When LuScMn4O8 [C2/m] is calculated with GGA-PBEsol (remark: not the ground state), the mean distance between the manganese site and the 5 closest atoms is 2.003 angstrom.